First-principles data

* the reaction SiHCl3* → SiHCl2* + Cl* on Si-terminated C54-TiSi2(111): rev-vdW-DF2 (remark: a lower path, on which other bonds change too, may exist) Cl-Si bond length in the transition state (breaking bond) 2.25 Å, magnitude of the imaginary vibrational wavenumber at the saddle point, slab kept rigid 66 cm⁻¹, net Bader charge of the adsorbate at the transition state -0.39 e, zero-point energy correction to the forward activation energy -0.04 eV